Computed values

- N substituting for O near the a-SiO<sub>2</sub>/a-InGaZnO<sub>4</sub> interface, 1.1 Å from interface 2 on the amorphous InGaZnO<sub>4</sub> side: TASK (remark: one site in one model; the glass itself may hold the carrier; the defect moves or rebonds away from this site; includes a wider rearrangement of the stack; an unsure charge correction; the same calculation in HSE06 missed its lab check) defect level (+5/+4) above E<sub>V</sub> of a-InGaZnO<sub>4</sub> 0.61 eV